Simulation summary

When C$_3$H$_9$In (P4$_2$/n) (at p = 4.5 GPa) is calculated with r2SCAN+D3(BJ), the lowest optical phonon at the zone centre (negative if imaginary) is -145.1 cm⁻¹. When wurtzstannite copper cadmium germanium sulfide (+0.8% axial strain in the [001] direction) is calculated with r²SCAN, the mean electron mass is 0.15 electron masses. We ran r²SCAN on FeCo$_4$Ni$_8$ (C2/m) (at p = 6 GPa) and found that its net moment is 1.2 μB per atom. When AuGa (P2$_1$/m) is calculated with LDA (remark: doubtful: it includes the strain energy of another functional's geometry), the energy of formation is -0.2 eV per atom. When IrPtCo6Si4 (Pm) is calculated with PBEsol, the net moment is 0.2 μB per atom. When FeSbSe (P2$_1$/c) ((001) plane strained biaxially by +1.2%) is calculated with PET-OMat-S (machine-learned potential), the energy relative to the unstrained cell is 4.648 meV/atom and the mean in-plane stress, positive in tension is 3.321 GPa. We ran HSE06 on LuNb$_2$Al$_4$ (I4/mmm) and found that its bulk modulus is 124 GPa. When YScZr6Cu4 (I4mm) is calculated with PBEsol, the energy of formation is -0.1 eV per atom.